Computed values

## C14 Laves phase BaMg2 (10-10), 5.6 Å thin film
LDA results
remark: doubtful
near-Fermi-level density of states (DOS, window half-width ≈ 0.2 eV): 1.088 states/eV per atom

## platinum ditelluride [P-3m1, trigonal]
PBEsol results
near-Fermi-level density of states (DOS, window half-width ≈ 0.2 eV): 0.406 states/eV per atom

## RuRhAl2 [P4/mmm, tetragonal]
PBE results
near-Fermi-level density of states (DOS, window half-width ≈ 0.2 eV): 0.457 states/eV per atom
shear modulus (VRH average): 111.0 GPa
polycrystalline Young's modulus (Hill): 280.8 GPa
C11: 333.1 GPa
C12: 133.8 GPa
C13: 128.3 GPa

## 4H-silver (0001), 11.7 Å thin film
PBE+D4 results
remark: doubtful: the k-mesh, or the interpolation on it, may be too coarse
near-Fermi-level density of states (DOS, window half-width ≈ 0.2 eV): 0.281 states/eV per atom

## ordered NiGe0.5Si0.5 (010) [Pmc2_1, orthorhombic], 11.2 Å thin film
PBEsol results
near-Fermi-level density of states (DOS, window half-width ≈ 0.2 eV): 0.496 states/eV per atom

## ordered W0.5Mo0.5N [P-3m1, trigonal]
LDA results
near-Fermi-level density of states (DOS, window half-width ≈ 0.2 eV): 0.436 states/eV per atom
mean magnitude of the group velocity on the Fermi surface: 7.459 10⁵ m/s

## CoCu (11-20) [P-6m2, hexagonal], 7.5 Å thin film
optB86b-vdW results
near-Fermi-level density of states (DOS, window half-width ≈ 0.2 eV): 1.133 states/eV per atom
spin polarisation of the electronic states near the Fermi level: -74.31 %
largest on-site spin moment: 1.801 μB

## C54 titanium disilicide (010), 10.3 Å thin film
PBEsol results
near-Fermi-level density of states (DOS, window half-width ≈ 0.2 eV): 0.544 states/eV per atom

## PdAl, slab cut parallel to the (110) plane, ≈9 Å thick, Al → Ca substitution at the outermost Al sites
PBEsol results
near-Fermi-level density of states (DOS, window half-width ≈ 0.2 eV): 0.449 states/eV per atom

## CuO [P42/mmc], (101) surface, 10.2 Å film
PBE results
near-Fermi-level density of states (DOS, window half-width ≈ 0.2 eV): 0.620 states/eV per atom

## CSi4 (010) [C2/m, monoclinic], 5.2 Å thin film
PBEsol results
near-Fermi-level density of states (DOS, window half-width ≈ 0.2 eV): 0.294 states/eV per atom

## 3R-niobium diselenide
r2SCAN results
near-Fermi-level density of states (DOS, window half-width ≈ 0.2 eV): 0.846 states/eV per atom
mean magnitude of the group velocity on the Fermi surface: 2.616 10⁵ m/s

## CuPt (110) [P4/mmm, tetragonal], 3.9 Å thin film
LDA results
near-Fermi-level density of states (DOS, window half-width ≈ 0.2 eV): 1.142 states/eV per atom

## TiTaSi4 [Amm2], (010) surface, 7.1 Å film
PBEsol results
near-Fermi-level density of states (DOS, window half-width ≈ 0.2 eV): 0.449 states/eV per atom

## VNi2, slab cut parallel to the (010) plane, ≈7 Å thick, V → Cr substitution at the outermost V sites
LDA (VWN) results
near-Fermi-level density of states (DOS, window half-width ≈ 0.2 eV): 1.401 states/eV per atom
spin polarisation of the electronic states near the Fermi level: 3.56 %
largest on-site spin moment: 2.188 μB

## TiVCN (110) [P4/mmm, tetragonal], 4.1 Å thin film
PBEsol results
near-Fermi-level density of states (DOS, window half-width ≈ 0.2 eV): 0.513 states/eV per atom

## TiZrCN (110) [P4/mmm, tetragonal], 4.5 Å thin film
r2SCAN results
near-Fermi-level density of states (DOS, window half-width ≈ 0.2 eV): 0.355 states/eV per atom

## GaAl2 (001) [Immm, orthorhombic], 4.3 Å thin film
r2SCAN results
near-Fermi-level density of states (DOS, window half-width ≈ 0.2 eV): 0.401 states/eV per atom

## TiMoN2 (11-20) [P-6m2, hexagonal], 8.6 Å thin film
PBE results
near-Fermi-level density of states (DOS, window half-width ≈ 0.2 eV): 0.655 states/eV per atom

## Ru2Ni [P-3m1, trigonal]
PBE results
near-Fermi-level density of states (DOS, window half-width ≈ 0.2 eV): 1.390 states/eV per atom
mean magnitude of the group velocity on the Fermi surface: 3.655 10⁵ m/s

## NbWMoS6 [Cm, monoclinic], 2D slab, 1-layer slab
LDA results
near-Fermi-level density of states (DOS, window half-width ≈ 0.2 eV): 0.386 states/eV per atom

## YTiSi [P4/nmm, tetragonal]
PBE results
near-Fermi-level density of states (DOS, window half-width ≈ 0.2 eV): 0.945 states/eV per atom
spin polarisation of the electronic states near the Fermi level: -10.06 %
largest on-site spin moment: 0.238 μB

## Ta2CSe [Imm2]
r2SCAN results
near-Fermi-level density of states (DOS, window half-width ≈ 0.2 eV): 0.158 states/eV per atom
mean magnitude of the group velocity on the Fermi surface: 3.793 10⁵ m/s

## Li2AuGa (110) [F-43m, cubic], 8.7 Å thin film
r2SCAN results
near-Fermi-level density of states (DOS, window half-width ≈ 0.2 eV): 0.268 states/eV per atom